Calculated properties

Ru-site W at the [1-10] symmetric tilt Σ3 (111) grain boundary in CsCl-type RuAl, Γ = 1/0.62 atoms/nm² | r2SCAN (remark: not checked against measurements; the fracture surfaces are metastable) | Rice-Wang change in work of separation per solute atom, solute at its most stable site on either fracture surface (negative if embrittling) -0.61 eV | change in work of separation per unit area (solute at its most stable site on either fracture surface) -0.16 J/m² | free surface segregation energy E_seg (bulk RuAl substitutional reference, solute in its lowest-energy site on either fracture surface, exothermic negative) -1.41 eV
P substituting for Si at the Σ3 (112)[1-10] symmetric tilt boundary in fluorite CoSi2, Γ = 1/1.04 atoms/nm² | r2SCAN (remark: not checked against measurements; the fracture surfaces are metastable) | Rice-Wang change in work of separation per solute atom, solute at its most stable site on either fracture surface (negative if embrittling) -0.73 eV | change in work of separation per unit area (solute at its most stable site on either fracture surface) -0.11 J/m² | free surface segregation energy E_seg (bulk CoSi2 substitutional reference, solute in its lowest-energy site on either fracture surface, exothermic negative) -0.76 eV
Hf impurity at the (10-11) symmetric tilt boundary with [1-210] tilt axis in hexagonal close-packed Ru, Γ = 1/0.66 atoms/nm² | r2SCAN (remark: only its sign was checked against measurements) | Rice-Wang change in work of separation per solute atom, solute at its most stable site on either fracture surface (negative if embrittling) -0.65 eV | change in work of separation per unit area (solute at its most stable site on either fracture surface) -0.16 J/m²
O sitting interstitially at the (011) twin boundary in TiSi2 (C54 structure), solute coverage of one atom per 1.13 nm², a < b < c setting | r2SCAN (remark: not checked against measurements) | Rice-Wang strengthening energy per solute atom (positive = strengthening, negative = embrittling), solute left at its as-cleaved site -2.76 eV | ΔW_sep per unit area, no solute redistribution after cleavage -0.39 J/m² | free-surface segregation energy of an interstitial solute in bulk TiSi2, solute at its post-cleavage position without relocation (negative if favourable) -3.55 eV
N-doped Σ13 (510)[001] symmetric tilt grain boundary in fcc Cu, Γ = 1/0.98 atoms/nm² | r2SCAN (remark: only its sign was checked against measurements) | Rice-Wang strengthening energy per solute atom (positive = strengthening, negative = embrittling), solute left at its as-cleaved site -0.46 eV | ΔW_sep per unit area, no solute redistribution after cleavage -0.08 J/m²
Th at the coincidence interface of Ir(111) with Ta-terminated WC-type TaN(0001), one solute atom per 1.02 nm², matched at 16:13 surface cells, rotated by 13.9°, TaN strained by 2.7% and 2.7% | RPBE (remark: the same calculation in r2SCAN missed its lab check; an idealized interface, with no sites tried inside the TaN; the conductor would break within itself first) | Rice-Wang ΔW_sep per solute, solute retained on the cleaved TaN surface (< 0 embrittling) -0.62 eV
S at the Σ3 (112)[1-10] symmetric tilt grain boundary of bcc Mo, Γ = 1/0.73 atoms/nm² | RPBE (remark: only its sign in r2SCAN was checked against measurements) | Rice-Wang change in work of separation per solute atom, solute at its most stable site on either fracture surface (negative if embrittling) -3.49 eV
silicon at the Σ5 (310)[001] symmetric tilt grain boundary in fcc iridium, Γ = 1/0.94 atoms/nm² | r2SCAN (remark: only its sign was checked against measurements) | Rice-Wang change in work of separation per solute atom, solute at its most stable site on either fracture surface (negative if embrittling) -1.16 eV | change in work of separation per unit area (solute at its most stable site on either fracture surface) -0.20 J/m²